- Hf₂Zr₃VN₆ in P-62m: DFT (LDA) E_form -1.98 eV atom⁻¹
- Pt₅SiAs in P4/mmm: HSEsol V/N 15.1 Å³ per atom
- copper(I) tetracyanoborate (CuBC₄N₄) in P-43m, -1.6% biaxial strain in the (001) plane: DFT (r2SCAN) theoretical bandgap energy 3.44 eV
- K₂SF₆ in Fm-3m: hybrid DFT (HSE06) V/N 16.0 Å³ per atom
- Zr₂FeIn in P4/mmm: mBEEF (remark: doubtful: it relaxed to a cell whose proportions differ from the given one's by over 8%) E_form -0.34 eV atom⁻¹
- TaAu in P4/mmm: DFT (LDA) V/N 16.6 Å³ per atom
- Ca₂ZnSnN in P4/mmm, on the lattice of Ca2MgSnN: DFT-PBEsol density of states N(E) averaged over approximately E_F ± 0.2 eV 0.574 states/eV per atom, Drude ħω_p (rms average over x, y and z) 3.880 eV, in-plane Drude plasma frequency 3.017 eV, unscreened plasma frequency along c 5.192 eV, (ρλ)_avg over directions 16.37 10⁻¹⁶ Ω m², ab-plane ρ × λ 22.42 10⁻¹⁶ Ω m²
- ZnHg₄Se₂Te₃ in I-4m2, on the lattice of CdHg4Se2Te3: DFT (r2SCAN) (remark: without LO-TO splitting) ω_max(Γ) 167 1/cm
- ScAgSe2 in P2/m: DFT-PBEsol lowest zone-center optical phonon frequency (negative if imaginary) 32.74 1/cm
- Pd₂B in Pnnm: BLYP E_form -0.22 eV atom⁻¹
- HfTaGaC in P-3m1: hybrid DFT (HSE06) density of states N(E) averaged over approximately E_F ± 0.2 eV 0.237 states/eV per atom, shear modulus (VRH average) 125.2 GPa, Hill Young's modulus E_H 304.4 GPa, elastic stiffness c11 346.5 GPa, elastic stiffness c12 89.17 GPa, elastic stiffness c13 108.1 GPa
- wurtz-stannite MgCu₂SiS₄, +1.5% biaxial strain in the (001) plane, other dimensions held: DFT (r2SCAN) mean nearest-neighbour (NN) spacing 2.231 Å, d_min(Cu–first shell) 2.308 Å, maximum first-shell Cu–neighbour separation r_max 2.349 Å
- In₄AsBi₃ in R3m, on the lattice of Ga4AsBi3: DFT (r2SCAN) density of states N(E) averaged over approximately E_F ± 0.2 eV 0.049 states/eV per atom
- Hf₂ZrCN₂ in I4/mmm: hybrid DFT (HSE06) theoretical bandgap energy 0.00 eV
- Ca₂AuO₂Br in R-3m: DFT-PBEsol E_form -2.11 eV atom⁻¹
- K₅H₄F in R-3m: DFT-PBEsol Θ_D (elastic) 318.8 K